{"formula": "(100) Fe4ZnGa surface", "sg": "C2/m", "case": "10.5 Å slab", "xc": "DFT-PBEsol", "density of states within about 0.2 eV of the Fermi level [states/eV per atom]": 0.767, "spin polarisation near the Fermi level [%]": -33.06, "largest spin moment on one atom [μB]": 2.599}
{"formula": "YZr5In6", "sg": "Immm", "case": "(001) surface, 20.0 Å film", "xc": "DFT (LDA)", "density of states within about 0.2 eV of the Fermi level [states/eV per atom]": 0.864}
{"formula": "NiV2Se6", "sg": "C2/m", "case": "2D sheet, 2L", "xc": "r²SCAN+rVV10", "density of states within about 0.2 eV of the Fermi level [states/eV per atom]": 0.291}
{"formula": "V9Ir", "sg": "C2/m", "xc": "HLE17", "density of states within about 0.2 eV of the Fermi level [states/eV per atom]": 1.242}
{"formula": "(100) CaTaIr surface", "sg": "P4/nmm", "case": "11.1 Å slab", "xc": "DFT (r2SCAN)", "density of states within about 0.2 eV of the Fermi level [states/eV per atom]": 0.846}
{"formula": "(10-10) MgIn2 surface", "sg": "P-62m", "case": "14.5 Å slab", "xc": "DFT (LDA)", "remark": "doubtful", "density of states within about 0.2 eV of the Fermi level [states/eV per atom]": 0.517}
{"formula": "Sr2Ag", "sg": "I4/mcm", "case": "(101) surface, 15.8 Å film", "xc": "r²SCAN+SOC", "remark": "doubtful", "density of states within about 0.2 eV of the Fermi level [states/eV per atom]": 0.771}
{"formula": "La3Ru2Cu4", "sg": "C2/m", "xc": "TASK", "density of states within about 0.2 eV of the Fermi level [states/eV per atom]": 0.536}
{"formula": "(101) Ba4SrZn5 surface", "sg": "P4/mmm", "case": "11.6 Å slab", "xc": "rev-vdW-DF2", "remark": "doubtful", "density of states within about 0.2 eV of the Fermi level [states/eV per atom]": 0.907}
{"formula": "LuHCl", "sg": "R-3m", "case": "2D sheet, 2L", "xc": "HSE06+D3(BJ)", "density of states within about 0.2 eV of the Fermi level [states/eV per atom]": 0.112}
{"formula": "(10-11) β-Pu2O3 surface", "case": "8.5 Å slab", "xc": "DFT-PBEsol", "remark": "doubtful", "density of states within about 0.2 eV of the Fermi level [states/eV per atom]": 1.698, "spin polarisation near the Fermi level [%]": 99.78}
{"formula": "(10-10) Cu4Zn3Al2 surface", "sg": "P-3m1", "case": "10.8 Å slab", "xc": "r²SCAN+rVV10", "density of states within about 0.2 eV of the Fermi level [states/eV per atom]": 0.308}
{"formula": "In2AlTe4", "sg": "I-42m", "xc": "TM", "density of states within about 0.2 eV of the Fermi level [states/eV per atom]": 0.319}
{"formula": "PdSnSe3", "sg": "P21/m", "case": "sheet, 1 layer", "xc": "v2-sregTM", "remark": "doubtful: the k-mesh, or the interpolation on it, may be too coarse", "density of states within about 0.2 eV of the Fermi level [states/eV per atom]": 0.378}
{"formula": "Be2Hf", "sg": "P6/mmm", "xc": "optB86b-vdW", "density of states within about 0.2 eV of the Fermi level [states/eV per atom]": 0.548, "mean Fermi velocity [10⁵ m/s]": 4.875}
{"formula": "(110) Fe6Co surface", "sg": "I4/mmm", "case": "9.9 Å slab", "xc": "DFT-PBEsol", "density of states within about 0.2 eV of the Fermi level [states/eV per atom]": 1.018, "spin polarisation near the Fermi level [%]": 6.84, "largest spin moment on one atom [μB]": 2.729}
{"formula": "Cu5Al", "case": "film, in (10-10) orientation,, ~8 Å slab cut parallel to {11-20} of the hexagonal parent structure, with Ru occupying the outermost Cu sites", "xc": "hybrid DFT (HSE06)", "density of states within about 0.2 eV of the Fermi level [states/eV per atom]": 0.386}
{"formula": "Pt2AgZn2", "case": "film, in (100) orientation,, around 7 Å in thickness, indices relative to the ordered structure's axes", "xc": "DFT (r2SCAN)", "density of states within about 0.2 eV of the Fermi level [states/eV per atom]": 0.276}
{"formula": "(11-20) NbAuAl surface", "sg": "P-6m2", "case": "13.1 Å slab", "xc": "r²SCAN+D3(BJ)+SOC", "density of states within about 0.2 eV of the Fermi level [states/eV per atom]": 0.560}
{"formula": "Rh2Co3", "sg": "I4/mmm", "xc": "DFT (r2SCAN)", "density of states within about 0.2 eV of the Fermi level [states/eV per atom]": 1.107, "spin polarisation near the Fermi level [%]": -33.96, "largest spin moment on one atom [μB]": 2.021}
{"formula": "SrAg2AlSe4", "sg": "I222", "case": "(001) surface, 7.8 Å film", "xc": "SG4", "density of states within about 0.2 eV of the Fermi level [states/eV per atom]": 0.517}
{"formula": "NbIr2", "sg": "I41/amd", "case": "(001) surface, 6.0 Å film", "xc": "LDA (VWN)", "density of states within about 0.2 eV of the Fermi level [states/eV per atom]": 1.088}
{"formula": "(010) Sr3ZnIn surface", "sg": "Cmcm", "case": "10.8 Å slab", "xc": "rev-vdW-DF2", "density of states within about 0.2 eV of the Fermi level [states/eV per atom]": 0.689}
{"formula": "Ti2Nb3Ru5", "sg": "C2/m", "case": "(100) surface, 6.5 Å film", "xc": "hybrid DFT (HSE06)", "density of states within about 0.2 eV of the Fermi level [states/eV per atom]": 0.622}